Calculated properties

Q: What does HSE06 hybrid DFT give for a (100)-oriented slab of MgYAl4 (about 9 Å thick ({11-20} on the underlying hexagonal axes), with Cd for the outermost Mg)?
A: The DOS within ~0.2 eV of E_F is 0.370 states/eV per atom.

Task: estimate the r²SCAN+D3(BJ) result for As(Bi) (12-fold site) in Ba5Bi2O2 (P4/mmm) (1 in 8).
Answer: calculated maximum bandgap in the neighbourhood of the Fermi energy 0.595 eV and calculated HOMO-LUMO gap 0.595 eV